DFT results

Compound	Symmetry	Case	Method	Remark	Result
Pb3HgSnS5	No. 160	-	SCAN	doubtful	mean electron effective mass 0.23 electron masses
SrAlInSnO6	No. 146	-	DFT-PBEsol	-	transverse speed of sound in a polycrystal 3.245 km/s; elastic Debye temperature 442.5 K
Sr2P2O7 (distrontium diphosphate)	No. 12	[001], [010] shear strain component = +3.38%	DFT-r2SCAN	-	energy relative to the unstrained cell 1.601 meV/atom; shear stress 1.031 GPa
Y2In3Ga3N8	No. 156	-	DFT-r2SCAN	without LO-TO splitting	highest zone-center phonon frequency 720 cm⁻¹
Zr3CuPtNiAl3	No. 174	-	MACE-MPA-0 (machine-learned potential)	-	formation energy -0.73 eV per atom
KB3S5	No. 1	-	BEEF-vdW	-	computed band gap 2.69 eV
Ag3SO4F	No. 215	-	DFT-r2SCAN	-	lowest optical phonon at the zone centre (negative if imaginary) 28.65 cm⁻¹
Ga2NP	No. 160	uniaxially strained by +2% along [1-100]	DFT-PBEsol	-	computed band gap 0.00 eV